## GaN, F_N-Mn_Ga complex, charge -1, spin 5/2, about C1 symmetry, nucleus: Ga with 3 N at 1.96 to 2.03 Å and 1 F at 2.13 Å, 3.17 Å from the atom with the most spin
HSE06 results
⁶⁹Ga quadrupolar coupling constant CQ: 23.8 MHz
asymmetry of the EFG tensor: 0.47
spin density integrated over the atom's Voronoi cell: 0.029 electrons
Ns↑ − Ns↓ in the atom's PAW sphere: 0.007 electrons
spin-up minus spin-down p occupation in the atom's PAW sphere: 0.008 electrons
integrated d spin density inside the atomic PAW sphere: 0.002 electrons

## β-Ga2O3 [C2/m], Ca on Ga's site next to Li on Ga's site, charge -2, spin 1/2, on the Ga site with 4 O at a mean 1.84 Å and the Ga site with 6 O at a mean 2.00 Å, about C1 symmetry, nucleus: Ga with 6 O at 1.93 to 2.03 Å, 1.93 Å from the atom with the most spin
r2SCAN on HSE06 geometries results
⁶⁹Ga quadrupolar coupling constant CQ: 10.1 MHz
spin density integrated over the atom's Voronoi cell: -0.007 electrons